Simulation summary

the gas-phase dissociative ionization e⁻ + YCl2(SMe) → YCl2 + SMe⁺ + 2 e⁻ by r2SCAN-D4//ωB97X-D3(BJ) (remark: not checked against measurements) → thermochemical threshold energy at 0 K 12.78 eV
GeHFCl + Cl⁻ channel of DEA to gaseous GeHFCl₂ by ωB97M-V//ωB97X-D3(BJ) (remark: not checked against measurements) → thermochemical threshold energy at 0 K 0.44 eV
the gas-phase ion-pair formation e⁻ + InMe(SMe) → In(SMe)⁺ + CH3⁻ + e⁻ by PBE0-D3(BJ)//ωB97X-D3(BJ) (remark: not checked against measurements) → thermochemical threshold energy at 0 K 8.77 eV
gas-phase dissociative ionization e⁻ + TiCl2(NMe2) → TiCl(NMe2)⁺ + Cl + 2 e⁻ by CCSD(T)//ωB97X-D3(BJ) (remark: not checked against measurements) → thermochemical threshold energy at 0 K 11.69 eV
gas-phase dissociative ionization e⁻ + AlMe3(C2H4) → AlMe3 + C2H4⁺ + 2 e⁻ by r2SCAN-D4//ωB97X-D3(BJ) (remark: not checked against measurements) → thermochemical threshold energy at 0 K 10.50 eV
the gas-phase dissociative ionization e⁻ + Ru(dmbd) → Ru⁺ + dmbd + 2 e⁻, dmbd: 2,3-dimethylbutadiene by r2SCAN-D4//ωB97X-D3(BJ) (remark: not checked against measurements; an atom's spin-orbit lowering may be too small) → thermochemical threshold energy at 0 K 10.05 eV
gas-phase DEA channel ZrCl₄(PH₃) + e⁻ → ZrCl₄⁻ + PH₃ by r2SCAN-D4//ωB97X-D3(BJ) (remark: not checked against measurements) → thermochemical threshold energy at 0 K -1.13 eV
gas-phase dissociative ionization e⁻ + PMe2(iPr) → PMe2⁺ + iPr + 2 e⁻ by r2SCAN-D4//ωB97X-D3(BJ) (remark: not checked against measurements) → thermochemical threshold energy at 0 K 10.60 eV
SiF₃⁺ + SH⁻ channel in the electron-impact ion-pair dissociation of gas-phase SiF₃(SH) by PBE0-D3(BJ)//ωB97X-D3(BJ) (remark: not checked against measurements) → thermochemical threshold energy at 0 K 11.08 eV
OH + F⁻ channel of DEA to gaseous HOF by CCSD(T)//ωB97X-D3(BJ) (remark: not checked against measurements) → thermochemical threshold energy at 0 K -1.35 eV
gas-phase dissociative ionization e⁻ + Nb(NtBu)Cl2 → Nb(NtBu)Cl + Cl⁺ + 2 e⁻ by B2GP-PLYP-D3(BJ)//ωB97X-D3(BJ) (remark: not checked against measurements) → thermochemical threshold energy at 0 K 17.92 eV
the gas-phase dissociative ionization e⁻ + GeCl2(OMe) → GeCl(OMe)⁺ + Cl + 2 e⁻ by ωB97M-V//ωB97X-D3(BJ) (remark: not checked against measurements) → thermochemical threshold energy at 0 K 11.48 eV
dissociative electron attachment to gas-phase Al(SiH₃)Cl yielding Al(SiH₃)⁻ + Cl by r2SCAN-D4//ωB97X-D3(BJ) (remark: not checked against measurements) → thermochemical threshold energy at 0 K 3.19 eV
the gas-phase dissociative ionization e⁻ + SiEt → Si + C2H5⁺ + 2 e⁻ by PBE0-D3(BJ)//ωB97X-D3(BJ) (remark: not checked against measurements) → thermochemical threshold energy at 0 K 10.93 eV
gas-phase electron-impact dissociative ionization GaI₂ + e⁻ → I⁺ + GaI + 2e⁻ by B2GP-PLYP-D3(BJ)//ωB97X-D3(BJ) (remark: not checked against measurements) → thermochemical threshold energy at 0 K 11.37 eV
gas-phase electron-impact dissociative ionization e + TiI₄ → TiI₃⁺ + I + 2e by r2SCAN-D4//ωB97X-D3(BJ) (remark: not checked against measurements; includes a large, rough spin-orbit shift) → thermochemical threshold energy at 0 K 10.70 eV
gas-phase ion-pair formation e⁻ + AsH2(SMe) → AsH(SMe)⁺ + H⁻ + e⁻ by CCSD(T)//ωB97X-D3(BJ) (remark: not checked against measurements) → thermochemical threshold energy at 0 K 9.69 eV
dissociative electron attachment to gas-phase TaOCl₃ yielding TaOCl₂⁻ + Cl by PBE0-D3(BJ)//ωB97X-D3(BJ) (remark: not checked against measurements) → thermochemical threshold energy at 0 K 3.07 eV
reaction TaCl₄(OAc)(g) + e⁻ → TaCl₄(g) + OAc⁻(g) by B2GP-PLYP-D3(BJ)//ωB97X-D3(BJ) (remark: not checked against measurements) → thermochemical threshold energy at 0 K 1.29 eV
the gas-phase dissociative ionization e⁻ + AlMe2(SMe) → AlMe(SMe)⁺ + CH3 + 2 e⁻ by B2GP-PLYP-D3(BJ)//ωB97X-D3(BJ) (remark: not checked against measurements) → thermochemical threshold energy at 0 K 9.86 eV
gas-phase electron-impact dissociative ionization e + SiHF → SiF⁺ + H + 2e by B2GP-PLYP-D3(BJ)//ωB97X-D3(BJ) (remark: not checked against measurements) → thermochemical threshold energy at 0 K 10.39 eV
gas-phase electron-impact dissociative ionization HCN + e⁻ → N⁺ + CH + 2e⁻, parent molecule: hydrogen cyanide by r2SCAN-D4//ωB97X-D3(BJ) → thermochemical threshold energy at 0 K 24.35 eV
the gas-phase ion-pair formation e⁻ + SeH → Se⁺ + H⁻ + e⁻ by ωB97M-V//ωB97X-D3(BJ) (remark: not checked against measurements) → thermochemical threshold energy at 0 K 12.14 eV
CF₃⁺ + CF₂I + 2e⁻ fragmentation channel of gas-phase C₂F₅I under electron impact, parent molecule: pentafluoroiodoethane by ωB97M-V//ωB97X-D3(BJ) → thermochemical threshold energy at 0 K 12.85 eV
gas-phase dissociative electron attachment e⁻ + BHMe2 → BHMe⁻ + CH3 by CCSD(T)//ωB97X-D3(BJ) (remark: not checked against measurements) → thermochemical threshold energy at 0 K 4.34 eV
gas-phase ion-pair formation e⁻ + LaMe2(OH) → LaMe2⁺ + OH⁻ + e⁻ by B2GP-PLYP-D3(BJ)//ωB97X-D3(BJ) (remark: not checked against measurements) → thermochemical threshold energy at 0 K 8.75 eV
gas-phase electron-impact dissociative ionization e + TaCl₃I → TaCl₂I⁺ + Cl + 2e by PBE0-D3(BJ)//ωB97X-D3(BJ) (remark: not checked against measurements) → thermochemical threshold energy at 0 K 11.77 eV
gas-phase DEA channel LaCl₂(NCO) + e⁻ → LaCl₂⁻ + NCO by r2SCAN-D4//ωB97X-D3(BJ) (remark: not checked against measurements) → thermochemical threshold energy at 0 K 3.89 eV
gas-phase dissociative ionization e⁻ + TiCp(NH2) → TiCp⁺ + NH2 + 2 e⁻ by CCSD(T)//ωB97X-D3(BJ) (remark: not checked against measurements) → thermochemical threshold energy at 0 K 9.92 eV
gas-phase dissociative electron attachment e⁻ + Sn(OtBu) → Sn⁻ + OtBu by r2SCAN-D4//ωB97X-D3(BJ) (remark: not checked against measurements) → thermochemical threshold energy at 0 K 1.81 eV
gas-phase ion-pair formation e⁻ + SnCl2(NMe2)2 → SnCl2(NMe2)⁻ + NMe2⁺ + e⁻ by B2GP-PLYP-D3(BJ)//ωB97X-D3(BJ) (remark: not checked against measurements; a ground state's spin is unsure; the ion is taken intact, though it has a lower isomer) → thermochemical threshold energy at 0 K 7.86 eV
the gas-phase ion-pair formation e⁻ + CH2FI → CHFI⁺ + H⁻ + e⁻ by PBE0-D3(BJ)//ωB97X-D3(BJ) (remark: not checked against measurements) → thermochemical threshold energy at 0 K 11.62 eV